First-principles data

| crystal | space group | theory | formation energy [eV/atom] |
|---|---|---|---|
| Sn₂Pb₃Ge₅ | I4̄m2 | PET-OMat-S (machine-learned potential) | 0.17 |